At the DFT-r2SCAN level, LaVOTe2 in C2/m shows a 2p orbital population per O atom (occupied states) of 4.8, an O 2p-band center vs. E_F (occupied states) of -4.50 eV, a 5s orbital population per Te atom (occupied states) of 1.8, a Te 5s-band center vs. E_F (occupied states) of -11.15 eV, a 5p orbital population per Te atom (occupied states) of 4.5 and a Te 5p-band center vs. E_F (occupied states) of -2.72 eV.

At the DFT-r2SCAN level, orthorhombic calcium palladium silicide (CaPd₅Si₃) in Pnma shows a 4d orbital population per Pd atom (occupied states) of 9.3, a Pd 4d-band center vs. E_F (occupied states) of -3.92 eV, a 3p orbital population per Si atom (occupied states) of 2.9 and a Si 3p-band center vs. E_F (occupied states) of -3.94 eV.

According to DFT-r2SCAN, SrCa2Pd2 in C2/c has a 4d orbital population per Pd atom (occupied states) of 9.7 and a Pd 4d-band center vs. E_F (occupied states) of -2.77 eV.

According to DFT-r2SCAN, monoclinic intermetallic La₃RuPt in P2₁/c has a 5d orbital population per La atom (occupied states) of 2.1, a La 5d-band center vs. E_F (occupied states) of -1.97 eV, a 4f orbital population per La atom (occupied states) of 0.2, a La 4f-band center vs. E_F (occupied states) of -1.83 eV, a 4d orbital population per Ru atom (occupied states) of 7.4 and a Ru 4d-band center vs. E_F (occupied states) of -1.88 eV.